Simulation summary

rock-salt ScSe (spin-orbit: if heavy) was studied in r2SCAN meta-GGA, where its logarithmic average phonon frequency ω_log in r2SCAN, including any spin-orbit correction equals 7.6 meV, its defect-free London length λ_L equals 52 nm, its ξ_clean (r²SCAN, incl. spin-orbit coupling correction, if any) equals 30 nm and its r2SCAN pairing gap variation over the Fermi surface, with spin-orbit correction if any equals 63 %.